Simulation summary

crystal	symmetry	system	functional	harmonic mean of the directional hole effective masses [m_e]
ZnCdTe2	P-4m2	ε_[110] = +3%, uniaxial	PBEsol+SOC	0.080